Calculated properties

tetragonal strontium ruthenium oxide (Sr3Ru2O7) (I4/mmm), strained +5.4% in shear between [110] and [001] by PBEsol+DMFT -> largest local d moment surviving at long times in the paramagnet 1.210 Bohr magnetons, maximum short-time (τ = 0) d-shell moment 1.839 Bohr magnetons, mass enhancement m*/m 2.636